Computed values

amorphous InGaZnO4 with 6.9 OH groups/nm², Sn atom (in Br2HOSn; bonded to O and 2 Br, and to 3 O of the surface) of the adsorbed product of the step O-SnBr3* + H2O → O-SnBr2(OH)* + HBr (earlier: SnBr4 binds at O-H and loses Br as HBr), surface concentration Γ = 0.86 nm⁻² by PBEsol ΔSCF on r²SCAN+rVV10 geometries (remark: not checked against measurements; one small patch, and a learned potential made the glass; the surface is metastable, as it has a lower form; the product may have lower forms) => XPS chemical shift of Sn 3d5/2 vs. Sn bonded to 4 Br in SnBr4(g) -2.71 eV
rutile SnO2(110) bearing terminal and bridging OH at 4.7 and 4.7 nm⁻² respectively, surface Sn atom (bonded to 5 O, and to S of the adsorbate; 1.9 Å below the adsorbate-free surface's top heavy atom) beside the adsorbed product of the step OH* + H2S → SH* + H2O, surface concentration Γ = 0.78 nm⁻² by HSE06 ΔSCF on r²SCAN+rVV10 geometries (remark: its lab check passed, but had no case like this; the product may have lower forms) => XPS chemical shift of Sn 3d5/2 from the substrate component 0.04 eV